First-principles data

4H-SiC in P63mc, interstitial Ru, 4H polytype, charge +1, spin 1/2, about Cs symmetry, nucleus: Si with 4 C at 1.78 to 2.01 Å and 1 Ru at 2.17 Å, 2.17 Å from the atom with the most spin, mean of 2 alike / PBEsol on HSE06 geometries (remark: the isotropic part lacks core polarization) / isotropic ²⁹Si hyperfine coupling a -3.71 MHz / axial ²⁹Si hyperfine coupling b (A∥ = a + 2b) -7.20 MHz